Simulation summary

r²SCAN gives c-BN (uniaxially strained by +2.4% along [111]) an energy relative to the unstrained structure of 9.721 meV atom⁻¹ and a σ_uniaxial (tensile > 0) of 22.11 GPa. LDA gives ZB InP (+2% (110) biaxial strain, out-of-plane dimension fixed) an energy relative to the unstrained structure of 10.02 meV atom⁻¹ and a ⟨σ∥⟩ (tension positive) of 3.081 GPa. PBEsol gives Ti2Pt2GeSi (R3m) (under biaxial strain of -3% in the (0001) plane) an energy relative to the unstrained structure of 31.65 meV atom⁻¹ and a ⟨σ∥⟩ (tension positive) of -10.18 GPa. PBEsol predicts that Ta2O5 (Cmmm) (+3.6% (100) biaxial strain, out-of-plane dimension fixed) has an energy relative to the unstrained structure of 59.99 meV atom⁻¹ and a ⟨σ∥⟩ (tension positive) of 17.75 GPa. SevenNet-l3i5+D3(BJ) (machine-learned potential) predicts that AgAuS (P21/m) (under biaxial strain of -1% in the (100) plane) has an energy relative to the unstrained structure of 0.963 meV atom⁻¹ and a ⟨σ∥⟩ (tension positive) of -0.708 GPa. PBEsol predicts that BeCd3S4 (P-43m) (+1% (001) biaxial strain, out-of-plane dimension fixed) has an energy relative to the unstrained structure of 1.592 meV atom⁻¹ and a ⟨σ∥⟩ (tension positive) of 1.423 GPa. PET-OMat-S+D3(BJ) (machine-learned potential) gives Sc2SSe2 (Immm) (+3% biaxial strain in the (001) plane) an energy relative to the unstrained structure of 19.17 meV atom⁻¹ and a ⟨σ∥⟩ (tension positive) of 4.347 GPa. r²SCAN gives Ag2CO3 (P21/m) (+2.25% [001]/[010] shear strain) an energy relative to the unstrained structure of 0.499 meV atom⁻¹ and a stress in shear of 0.568 GPa. r²SCAN predicts that InAlSb2 (P-4m2) (under biaxial strain of +1% in the (001) plane) has an energy relative to the unstrained structure of 1.476 meV atom⁻¹ and a ⟨σ∥⟩ (tension positive) of 0.726 GPa. r²SCAN gives Cd3ZnTe4 (Amm2) (-3% uniaxial strain along [100]) an energy relative to the unstrained structure of 4.362 meV atom⁻¹ and a σ_uniaxial (tensile > 0) of -1.401 GPa. PBEsol predicts that zinc-blende ZnSe (F-43m) (+3.6% [110]/[001] shear strain) has an energy relative to the unstrained structure of 3.589 meV atom⁻¹ and a stress in shear of 1.426 GPa. MEAM (force field) gives 3C-AlN (uniaxially strained by +4.5% along [001]) an energy relative to the unstrained structure of 7.856 meV atom⁻¹ and a σ_uniaxial (tensile > 0) of 5.824 GPa. PBEsol predicts that KRhSe2 (R3m) (under biaxial strain of +1.5% in the (0001) plane) has an energy relative to the unstrained structure of 3.981 meV atom⁻¹ and a ⟨σ∥⟩ (tension positive) of 1.869 GPa. r²SCAN+D3(BJ)-ATM gives Zr2TaNbO8F2 (P2) (under biaxial strain of +0.75% in the (001) plane) an energy relative to the unstrained structure of 1.518 meV atom⁻¹ and a ⟨σ∥⟩ (tension positive) of 2.403 GPa. r²SCAN predicts that Na2Ga2OSe3 (C2) (uniaxially strained by +1% along [010]) has an energy relative to the unstrained structure of 0.302 meV atom⁻¹ and a σ_uniaxial (tensile > 0) of 0.435 GPa. TM predicts that zinc-blende BP (F-43m) (-2% biaxial strain in the (110) plane) has an energy relative to the unstrained structure of 13.43 meV atom⁻¹ and a ⟨σ∥⟩ (tension positive) of -9.524 GPa. BEEF-vdW gives wurtzite CdSe (P63mc) (-1% biaxial strain in the (10-10) plane) an energy relative to the unstrained structure of 1.380 meV atom⁻¹ and a ⟨σ∥⟩ (tension positive) of -0.598 GPa. PBEsol predicts that HfZrO4 (Pmn21) (uniaxially strained by +1.5% along [100]) has an energy relative to the unstrained structure of 1.831 meV atom⁻¹ and a σ_uniaxial (tensile > 0) of 3.932 GPa. PET-OMat-S (machine-learned potential) gives tetragonal BaO2 (I4/mmm) (under biaxial strain of -4.5% in the (110) plane) an energy relative to the unstrained structure of 35.83 meV atom⁻¹ and a ⟨σ∥⟩ (tension positive) of -8.506 GPa. PBEsol predicts that B3 BeSe (under biaxial strain of -0.8% in the (110) plane) has an energy relative to the unstrained structure of 1.457 meV atom⁻¹ and a ⟨σ∥⟩ (tension positive) of -1.468 GPa. PBEsol gives Cs2HfBr5I (I4mm) (uniaxially strained by -2% along [110]) an energy relative to the unstrained structure of 0.530 meV atom⁻¹ and a σ_uniaxial (tensile > 0) of -0.228 GPa. PBEsol predicts that Cu2Ga2SeTe3 (C2) (under biaxial strain of -1.2% in the (001) plane) has an energy relative to the unstrained structure of 2.162 meV atom⁻¹ and a ⟨σ∥⟩ (tension positive) of -1.149 GPa. PET-MAD-S 1.6 (machine-learned potential) predicts that RaAuSeF (P4/nmm) (-1.5% biaxial strain in the (110) plane, other dimensions held) has an energy relative to the unstrained structure of 3.823 meV atom⁻¹ and a ⟨σ∥⟩ (tension positive) of -1.729 GPa. WC predicts that TaNbAs4 (Cm) (uniaxially strained by +3% along [001]) has an energy relative to the unstrained structure of 11.50 meV atom⁻¹ and a σ_uniaxial (tensile > 0) of 6.909 GPa.